First-principles data

Mg2Cd3S5 (space group R-3m), (11-20) surface, 7.5 Å film by r2SCAN+D4 => specific surface energy 0.91 J m-2
orthorhombic In<sub>5</sub>N<sub>2</sub>As<sub>3</sub> (space group Imm2), Sn at the As position (site 1 of 2), 1/9 substitution by WC => mean density of states in a window of roughly ±0.4 eV centred on E<sub>F</sub> 0.118 states/eV per atom
monoclinic Bi<sub>2</sub>S<sub>3</sub>O<sub>12</sub> (space group C2/c) by DD-RSH-CAM => calculated max. energy gap near E<sub>F</sub> 7.931 eV, calculated energy separation between the highest filled and lowest empty states 7.931 eV
monoclinic Sr<sub>2</sub>HfPbO<sub>6</sub> (space group P2<sub>1</sub>/c), Cl at the O position (site 2 of 3), 1/24 substitution by AM05 (remark: doubtful) => calculated max. energy gap near E<sub>F</sub> 1.579 eV
Mo3SnS6Se2 (space group P3m1), neutral Mo vacancy (site 3 of 3), 36-atom cell, from the pure elements by PET-OMat-S (machine-learned potential) (remark: doubtful: it includes the strain energy of another functional's geometry) => E<sub>f</sub> 5.10 eV
triclinic In<sub>3</sub>Ga<sub>3</sub>P<sub>2</sub>SbAs<sub>3</sub> (space group P1) by r2SCAN meta-GGA => volume 25.6 A^3/atom
orthorhombic CdZn<sub>3</sub>Se<sub>2</sub>Te<sub>2</sub> (space group Amm2) by r2SCAN meta-GGA => lattice parameter along the a axis 4.232 Å, length of lattice vector b 8.540 Å, cell parameter along the c axis 12.00 Å
hexagonal EuCuSb (space group P6<sub>3</sub>/mmc), neutral Sb-on-Cu antisite defect, simulation box of 24 atoms by DFT (PBEsol) (remark: doubtful: the average over energy may be far from the value at the Fermi level itself, and can even change the other way) => mean density of states in a window of roughly ±0.4 eV centred on E<sub>F</sub> 2.122 states/eV per atom, spin polarization P close to the Fermi level 91.13 %